At the PBEsol level, In_5 cluster on bare TaN(100) with a distorted cubic structure of the substrate (lowest heaped or upright form) (remark: a soft, vacancy-free slab, unlike the real crystal) shows a r<sub>min</sub>(In-In) within the cluster of 2.90 Å, a closest contact with a surface N atom of 2.43 Å, a Σq_Bader over the cluster atoms of 0.25 e, a Hirshfeld net spin population N↑ − N↓ of the cluster of 0.0 Bohr magnetons and a cluster adhesion energy referenced to the unrelaxed gas-phase cluster in its supported shape (positive means bound) of 6.17 eV.

At the r²SCAN+rVV10 level, the In_n cluster (n = 6) adsorbed on a 1T-phase SnS<sub>2</sub> monolayer (lowest heaped or upright form) shows a r<sub>min</sub>(In-In) within the cluster of 3.15 Å, a closest contact with a surface S atom of 2.66 Å, a Σq_Bader over the cluster atoms of 3.32 e, a Hirshfeld net spin population N↑ − N↓ of the cluster of 0.0 Bohr magnetons and a cluster adhesion energy referenced to the unrelaxed gas-phase cluster in its supported shape (positive means bound) of 5.95 eV.